DFT results

antipolar orthorhombic Pbca HfO2 with a silicon cation fraction of 6.25% (εxx = εyy = 0% referred to the polar phase's (001) plane, this phase's own lowest-energy orientation, one SQS realization, Hf30Si2O64) was studied in r²SCAN+rVV10, where its Bader charge of Si (average) equals 3.26 e, its Bader charge of Hf (average) equals 2.73 e and its Bader charge of O (average) equals -1.38 e.

ZrO2 in the tetragonal P42/nmc phase with 6.25% silicon substitution on the cation sublattice (εxx = εyy = +3% referred to the polar phase's (111) plane, this phase's own lowest-energy orientation, one SQS realization, Zr30Si2O64) was studied in r²SCAN+rVV10 (remark: the tetragonal cell is distorted, and is tetragonal only on average), where its Bader charge of Si (average) equals 3.31 e, its Bader charge of Zr (average) equals 2.69 e and its Bader charge of O (average) equals -1.37 e.

Within r²SCAN+rVV10, polar orthorhombic (Pca21) Hf0.5Zr0.5O2 with Si on 6.25% of the cation sites (clamped to the polar phase's (001) plane at -1% biaxial strain, in its own lowest orientation, one quasi-random Hf15Zr15Si2O64 cell) is found to have a Bader charge of Si (average) of 3.30 e, a Bader charge of Hf (average) of 2.73 e, a Bader charge of Zr (average) of 2.69 e and a Bader charge of O (average) of -1.37 e.

Within r²SCAN+rVV10, P21/c-phase Hf0.5Zr0.5O2 doped with silicon (3.12% of cations) and containing uncompensated oxygen vacancies (1.56% of oxygen sites) (no applied stress, one SQS realization with cell contents Zr16Hf15SiO63) is found to have a Bader charge of Si (average) of 3.29 e, a Bader charge of Hf (average) of 2.72 e, a Bader charge of Zr (average) of 2.61 e and a Bader charge of O (average) of -1.36 e.

Within r²SCAN+rVV10, m-phase Hf0.5Zr0.5O2 (P21/c) with a silicon content of 9.38% of all cations (no applied stress, one SQS realization with cell contents Zr15Hf14Si3O64) (remark: the monoclinic phase is strongly distorted) is found to have a Bader charge of Si (average) of 3.30 e, a Bader charge of Hf (average) of 2.73 e, a Bader charge of Zr (average) of 2.68 e and a Bader charge of O (average) of -1.38 e.